Simulation summary

## a-SiO2 (4.1 OH/nm²), reaction [C4H9O3P]H* + Hf(OtBu)4 → [C4H9O3P]Hf(OtBu)3* + tBuOH (Hf(OtBu)4 = tetrakis(tert-butoxo)hafnium) at a full inhibitor layer of butylphosphonic acid (bound by BuPO3H2 + OH* → PC4H10O3* + H2O; 3.4 per nm²), less one molecule per cell,, at a gas pressure of 10 Pa, in a 1.45 nm² simulation cell
transition-state theory on r2SCAN+rVV10 results
remark: not checked against measurements; a chelated product may be lower; an upper limit; one patch of a glass that a learned potential made; the slab has a lower form; with estimated vibrations
Arrhenius activation energy of desorption of the gaseous product (250 °C): 0.72 eV
log10 of the prefactor of desorption of the gaseous product in s⁻¹ (250 °C): 17.4
log10 of the rate constant of desorption of the gaseous product in s⁻¹ (250 °C): 10.4